Calculated properties

compound  symmetry  functional  E_form [eV per atom]
CsMgCl3  P63/mmc  r²SCAN+rVV10  -2.35